Calculated properties

[r²SCAN+U+rVV10 shifted to the HSE06 gap] CoTa2F12 (P-1): refractive index at long wavelengths = 1.57, electronic permittivity = 2.46, refractive index at 589 nm = 1.58, birefringence at long wavelengths = 0.018, birefringence at 589 nm = 0.019, Abbe number = 59
[r²SCAN+rVV10 shifted to the HSE06 gap] C16H28Cl2Pt (P-1): refractive index at long wavelengths = 1.77, electronic permittivity = 3.15, refractive index at 589 nm = 1.81, birefringence at long wavelengths = 0.110, birefringence at 589 nm = 0.129, Abbe number = 30
[r²SCAN+rVV10 shifted to the HSE06 gap] KIBr4 (I4/mcm): refractive index at long wavelengths = 2.34, electronic permittivity = 5.50, refractive index at 589 nm = 2.74, birefringence at long wavelengths = 0.452, birefringence at 589 nm = 0.684, onset of direct absorption at 1 per μm = 2.66 eV
[r²SCAN shifted to the HSE06 gap] SmOF (Pnma): refractive index at long wavelengths = 1.85, electronic permittivity = 3.43, refractive index at 589 nm = 1.87, birefringence at long wavelengths = 0.007, birefringence at 589 nm = 0.007, Abbe number = 57 [measured: SmOF (phase not stated): refractive index = 1.82 (at 589 nm)]
[r²SCAN+U shifted to the HSE06 gap] CrP2O7 (P-1): refractive index at long wavelengths = 1.70, electronic permittivity = 2.87, refractive index at 589 nm = 1.72, birefringence at long wavelengths = 0.083, birefringence at 589 nm = 0.090, Abbe number = 46
[r²SCAN+U shifted to the HSE06 gap] K2MnNb6Cl18 (R-3): refractive index at long wavelengths = 2.52, electronic permittivity = 6.35, refractive index at 589 nm = 2.00, birefringence at long wavelengths = 0.009, birefringence at 589 nm = 0.131, onset of direct absorption at 1 per μm = 1.57 eV
[r²SCAN shifted to the HSE06 gap] V4Rh5As5 (I-4): refractive index at long wavelengths = 4.47, electronic permittivity = 20.0, refractive index at 589 nm = 6.12, birefringence at long wavelengths = 0.015, birefringence at 589 nm = 0.430, onset of direct absorption at 1 per μm = 1.63 eV
[r²SCAN+rVV10 shifted to the HSE06 gap] Rb2HgPaCl6 (R3): refractive index at long wavelengths = 1.59, electronic permittivity = 2.54, refractive index at 589 nm = 1.61, birefringence at long wavelengths = 0.002, birefringence at 589 nm = 0.003, Abbe number = 40
[r²SCAN shifted to the HSE06 gap] Rb2Al2Si3O10 (Fdd2): refractive index at long wavelengths = 1.52, electronic permittivity = 2.30, refractive index at 589 nm = 1.53, birefringence at long wavelengths = 0.004, birefringence at 589 nm = 0.004, Abbe number = 78
[r²SCAN+rVV10 shifted to the HSE06 gap] 2H-CrSe2: refractive index at long wavelengths = 4.71, electronic permittivity = 22.2, refractive index at 589 nm = 3.94, birefringence at long wavelengths = 2.146, birefringence at 589 nm = 0.605, onset of direct absorption at 1 per μm = 0.67 eV
[r²SCAN shifted to the HSE06 gap] Ba2SrWO6 (Fm-3m): refractive index at long wavelengths = 2.02, electronic permittivity = 4.09, refractive index at 589 nm = 2.07, Abbe number = 28, onset of direct absorption at 1 per μm = 4.65 eV, calculated onset above band gap = 0.41 eV
[r²SCAN shifted to the HSE06 gap] BaSiH6 (R-3m): refractive index at long wavelengths = 1.98, electronic permittivity = 3.93, refractive index at 589 nm = 2.05, birefringence at long wavelengths = 0.091, birefringence at 589 nm = 0.103, Abbe number = 22